We ran DFT-HSE06 on Sr11C2N10 (P4_2/mnm) and found that its volume is 20 Å3/atom.
When Rh3ScGe2 (P6_3/mmc) is calculated with DFT-r2SCAN, the volume is 15 Å3/atom.
We ran DFT-r2SCAN on Na2Ag5Zn5 (Pmmm) and found that its volume is 18 Å3/atom.
We ran DFT-r2SCAN on Y2Co (C2/m) and found that its volume is 25 Å3/atom.
We ran r2SCAN+rVV10 on GaGe2Bi (I-42d) and found that its volume is 27 Å3/atom.
We ran HSE06+D3 on Mg4ZnO5 (I4/m) and found that its volume is 9 Å3/atom.
When Ti4BN2 (Cmcm) is calculated with DFT-PBEsol, the volume is 11 Å3/atom.
We ran DFT-r2SCAN on PbPt2Tb2 (P4/mbm) and found that its volume is 23 Å3/atom.